- triclinic GaAl6P3As4 [P-1, no. 2], Ga_Al^{×} (next to 1 As and 5 P), 28-atom cell, from the pure elements: OFR2 (remark: doubtful: it includes the strain energy of another functional's geometry) defect formation energy 0.59 eV
- monoclinic Ge7S3Se4 [Cm, no. 8], H_i^{×}, 42-atom cell: DFT-HSE06 calculated gap between filled and empty levels 0.000 eV
- trigonal Pt3Au2 [P-3m1, no. 164], Ag_Au, 1 in 14: DFT-HSE06 (remark: doubtful: it includes the strain energy of another functional's geometry) substitution energy -0.27 eV
- orthorhombic Ta2Pt2SiGe [Pmn21, no. 31]: BLYP density of states within about 0.4 eV of the Fermi level 0.534 states/eV per atom
- monoclinic GaAl3N3P [Cm, no. 8], O_i^{×}, 32-atom cell, from the pure elements: r2SCAN+D4 defect formation energy -1.24 eV
- monoclinic Na2ScSbTe4 [P2/m, no. 10]: DFT-r2SCAN lattice constant a 7.544 Å, lattice constant b 4.321 Å, lattice constant c 7.879 Å
- hexagonal HfMoN2 [P-6m2, no. 187]: DFT-r2SCAN lattice constant a 3.158 Å, lattice constant c 10.22 Å
- Sr3Rh4Zn2, (001) surface slab, about 8 Å thick (on the ordered crystal's own axes): DFT-r2SCAN density of states within about 0.2 eV of the Fermi level 0.922 states/eV per atom